Computed values

Task: estimate the r2SCAN+D3(BJ) result for HfRuI₆ (P3̄1m) (+0.75% isotropic strain within the (0001) plane).
Answer: volume 36.6 Å³/atom